{"compound": "ordered Ge0.5Sn0.5Si2N4", "space_group": "Pm", "method": "PBEsol", "Si–neighbour distance averaged over the 4 closest atoms [Å]": 1.769, "Sn–neighbour distance averaged over the 4 closest atoms [Å]": 1.967}
{"compound": "1T-SnSe2", "system": "2D form, 2-layer-thick film", "method": "PBE+D3(BJ)", "ionisation energy [eV]": 5.9}
{"compound": "CoPtSi2 (cobalt platinum silicide)", "space_group": "Pmc2_1", "system": "(010) surface, 17.7 Å thick film", "method": "PW91", "calculated band-gap energy [eV]": 0.0}
{"compound": "Mg4LiB3N6", "space_group": "Im-3m", "method": "r²SCAN", "electron effective mass [m0]": 0.32}
{"compound": "AgSiF6", "space_group": "P-1", "system": "2D form, 1 ML", "method": "PBE+D3", "near-Fermi-level density of states (DOS, window half-width ≈ 0.2 eV) [states/eV per atom]": 0.646}
{"compound": "HfZrTi2O8", "space_group": "I-4", "method": "PBE0", "calculated band-gap energy [eV]": 5.5}
{"compound": "ZrTiN (zirconium titanium nitride)", "space_group": "Cmmm", "system": "(100) surface, 6.9 Å thick film", "method": "PET-MAD-S 1.6 (machine-learned potential)", "surface energy per unit area [J m-2]": 2.2}
{"compound": "LaSn4 intermetallic", "space_group": "Cmcm", "method": "PBEsol", "formation enthalpy [eV/atom]": -0.5}
{"compound": "Ta2O5", "space_group": "Cmmm", "system": "neutral O interstitial, 28-atom cell, Ta-rich", "method": "PBEsol", "formation energy E_f [eV]": 4.6}
{"compound": "MoSiC2", "space_group": "R3m", "system": "(11-20) surface, 9.3 Å thick film", "method": "PBEsol", "remark": "doubtful: it includes the strain energy of another functional's geometry", "surface energy per unit area [J m-2]": 2.2}
{"compound": "PdSe2", "space_group": "Pa-3", "system": "(110) surface, 9.0 Å film", "method": "PBEsol", "near-Fermi-level density of states (DOS, window half-width ≈ 0.2 eV) [states/eV per atom]": 0.556}
{"compound": "tetragonal ZrOS", "space_group": "P4/nmm", "system": "(101) surface, 9.3 Å thick film", "method": "PBE0", "conduction band minimum below the vacuum level [eV]": 3.4}
{"compound": "HfVTe4", "space_group": "P2/m", "system": "sheet, 2 layers", "method": "vdW-DF-cx", "electron work function [eV]": 4.9}
{"compound": "Ti3AlC (titanium aluminum carbide)", "space_group": "R-3m", "method": "r²SCAN", "length of lattice vector a [Å]": 5.894, "lattice parameter c [Å]": 7.216}
{"compound": "In2Ga2AlP5", "space_group": "Cm", "system": "Ti substituting for In (site 1 of 2), 1 in 6", "method": "PBEsol", "length of lattice vector a [Å]": 6.837, "lattice constant b [Å]": 3.948, "lattice parameter c [Å]": 16.43, "⟨d_NN⟩ (dopant site, 4-fold coordination) [Å]": 2.384, "per-atom volume change ΔV/V_0 [%]": -1.175}
{"compound": "ordered Zr0.5Ti0.5Si", "space_group": "Pmn2_1", "method": "PBE", "lowest zone-centre optic mode frequency (negative when imaginary) [cm⁻¹]": 156.3}
{"compound": "SnSb2Te4", "space_group": "R-3m", "system": "neutral point defect O(i), 28 atoms per supercell", "method": "HSE06@PBE", "calculated maximum gap around the Fermi energy [eV]": 0.512, "calculated occupied-unoccupied gap [eV]": 0.512}
{"compound": "HgS (mercury sulfide)", "system": "thin (110)-oriented layer, roughly 12 angstroms thick", "method": "WC", "ionisation energy [eV]": 5.5}
{"compound": "Janus SnSSe", "space_group": "P3m1", "system": "2D form, 4-layer-thick film", "method": "PET-OMAD-S+D3(BJ) (machine-learned potential)", "cleaving energy [J m-2]": 0.6}
{"compound": "CdF2 (cadmium fluoride)", "system": "thin (111)-oriented layer, ~10 Å thick, outermost F replaced by H", "method": "PBE", "ionisation energy [eV]": 5.6}
{"compound": "CoIr3Ga12", "space_group": "Amm2", "method": "MACE-MPA-0 (machine-learned potential)", "mean atomic volume [A^3/atom]": 17}
{"compound": "NaY2ScS4 (sodium yttrium scandium sulfide)", "space_group": "C2/m", "method": "PBE", "formation enthalpy [eV/atom]": -1.9}
{"compound": "AgSe (silver selenide)", "space_group": "F-43m", "system": "(110) surface, 19.0 Å thick film", "method": "PW91", "near-Fermi-level density of states (DOS, window half-width ≈ 0.2 eV) [states/eV per atom]": 0.931}
{"compound": "ReAg2Cl6 (rhenium silver chloride)", "space_group": "R-3", "system": "2D form, 1 ML", "method": "LDA", "maximum site-projected spin moment [μ_B]": 2.052}
{"compound": "Ta2CuAl intermetallic", "space_group": "Pmmm", "system": "(110) surface, 4.6 Å thick film", "method": "PBE", "electron work function [eV]": 4.7}
{"compound": "Pb2Sb3AsO12", "space_group": "P312", "method": "SevenNet-l3i5 (machine-learned potential)", "formation enthalpy [eV/atom]": -1.4}
{"compound": "2H-TaS2", "system": "2D form, 4-layer-thick film", "method": "r²SCAN", "near-Fermi-level density of states (DOS, window half-width ≈ 0.2 eV) [states/eV per atom]": 0.721}
{"compound": "B2PN", "space_group": "P-4m2", "system": "point defect Se(P), site fraction 1/8", "method": "PBEsol", "calculated maximum gap around the Fermi energy [eV]": 0.405, "calculated occupied-unoccupied gap [eV]": 0.000}
{"compound": "GaIn2NSb2", "space_group": "I-4m2", "method": "PBEsol", "length of lattice vector a [Å]": 4.076, "lattice parameter c [Å]": 18.23, "D_calc [g/cm3]": 6.106, "average nearest-neighbour interatomic distance [Å]": 2.432, "closest atom–atom distance [Å]": 2.269}
{"compound": "NiCuAl intermetallic", "space_group": "I4mm", "method": "PBEsol", "mean atomic volume [A^3/atom]": 12}
{"compound": "hcp Pd", "system": "(10-10) surface, 9.4 Å thick film", "measured": "Pd (fcc, Fm-3m): mean surface energy 2.1 J/m²", "method": "LDA", "remark": "doubtful: it includes the strain energy of another functional's geometry", "surface energy per unit area [J m-2]": 1.8}
{"compound": "Mo4S4SeTe3", "space_group": "P3m1", "system": "neutral Te vacancy (site 1 of 3), 36-atom cell, from the pure elements", "method": "SevenNet-l3i5 (machine-learned potential)", "remark": "doubtful: it includes the strain energy of another functional's geometry", "formation energy E_f [eV]": 0.6}